1. corundum (Al₂O₃), Hf_Al center, charge 0, spin 1/2, about C3 symmetry, nucleus: Al with 6 O at 1.84 to 1.97 Å, 3.62 Å from the atom with the most spin, mean of 3 alike: HSE06 (remark: the isotropic part lacks core polarization) isotropic ²⁷Al HFCC 2.65 MHz, b(²⁷Al) = (A_∥ − A_iso)/2 0.30 MHz
2. AlN, As_N center, charge +1, spin 1/2, about C3v symmetry, nucleus: Al with 4 N at 1.86 to 1.93 Å, 4.77 Å from the atom with the most spin, mean of 3 alike: HSE06 (remark: the isotropic part lacks core polarization) isotropic ²⁷Al HFCC 5.17 MHz, b(²⁷Al) = (A_∥ − A_iso)/2 1.44 MHz